Computed values

Experimentally, FeF3 (R-3c) has a formation enthalpy of -1041.8 kJ/mol, or -2.6994 eV/atom (powder, 298.15 K, gas equilibrium measurements). r²SCAN+U gives FeF3 (space group P63/mmc) a heat of formation of -2.51 eV/atom.
When Bi2O3 (P21/c) is measured, the formation enthalpy is -138 kcal/mol (298 K). r²SCAN gives Bi2O3 (space group P3) (no spin) a heat of formation of -0.97 eV/atom.
r²SCAN+rVV10 predicts that Ga2SnTe (space group I-42d) has a heat of formation of -0.17 eV/atom.
r²SCAN+rVV10 predicts that Al5C3 (space group P31m) (no spin) has a heat of formation of 0.01 eV/atom.
r²SCAN+U predicts that NaCa6Ni3O12 (space group C2) has a heat of formation of -2.28 eV/atom.
r²SCAN predicts that Sc9B (space group P-6m2) has a heat of formation of -0.13 eV/atom.
r²SCAN+rVV10 gives Mo2Te3 (space group P-1) a heat of formation of -0.26 eV/atom.
r²SCAN gives Mg2Ga2O3 (space group P63/mmc) a heat of formation of -1.94 eV/atom.
r²SCAN+rVV10 gives CoZnPF (space group Pnma) a heat of formation of -0.93 eV/atom.
Experiment gives MnO2 (pyrolusite, P42/mnm) a formation enthalpy of -520.9 kJ/mol (298 K). r²SCAN+U gives MnO2 (space group Pbcn) a heat of formation of -1.82 eV/atom.
r²SCAN gives SrW2Ni (space group I4/mmm) a heat of formation of 0.30 eV/atom.
In the lab, Zr2Si (I4/mcm) shows a formation enthalpy of -210 kJ/mol (298 K). r²SCAN predicts that dizirconium silicide (space group P-62m) has a heat of formation of -0.77 eV/atom.
r²SCAN predicts that BaCo4Pt2 (space group P-3) has a heat of formation of -0.27 eV/atom.
r²SCAN predicts that Ag2OF (space group Cmme) has a heat of formation of -0.58 eV/atom.
r²SCAN+rVV10 gives Pt2Se (space group Pm-3n) a heat of formation of 0.07 eV/atom.
r²SCAN gives MnFe5B3 (space group P-1) a heat of formation of -0.24 eV/atom.
Experimentally, LiAlH4 (P21/c) has a formation enthalpy of -0.206 eV/atom (298 K). r²SCAN predicts that LAH (space group P2/c) has a heat of formation of -0.22 eV/atom.
r²SCAN gives NaCaCuCl4 (space group Pnma) a heat of formation of -1.93 eV/atom.
r²SCAN+rVV10 gives RuIrO5 (space group P4/nmm) a heat of formation of -0.66 eV/atom.
r²SCAN gives LuYMoFe3 (space group P63mc) a heat of formation of 0.08 eV/atom.
r²SCAN predicts that Mn3IrAl (space group P212121) has a heat of formation of -0.46 eV/atom.
r²SCAN+rVV10 gives ZnAl2SnO5 (space group C2/m) a heat of formation of -2.56 eV/atom.
r²SCAN+rVV10 gives Co2NbN2 (space group C2/m) a heat of formation of -0.28 eV/atom.
r²SCAN predicts that Zr6MnRu3Al2O2 (space group P4mm) has a heat of formation of -1.15 eV/atom.
r²SCAN gives La2Ge2VN5 (space group P21) a heat of formation of -1.02 eV/atom.
r²SCAN gives PrZn3 (space group Pnma) a heat of formation of -0.36 eV/atom.
r²SCAN+rVV10 predicts that Cu2Hg2SiSe5 (space group P-4) has a heat of formation of -0.31 eV/atom.
r²SCAN predicts that YMo5 (space group P21/m) has a heat of formation of 0.06 eV/atom.
r²SCAN+rVV10 predicts that RuIr2O7 (space group P21212) has a heat of formation of -0.94 eV/atom.
r²SCAN predicts that InRuO3 (space group C2/c) has a heat of formation of -1.28 eV/atom.
r²SCAN gives SrSnNbN3 (space group P2/c) a heat of formation of -0.89 eV/atom.
r²SCAN gives LaY2GaO6 (space group P21) a heat of formation of -3.33 eV/atom.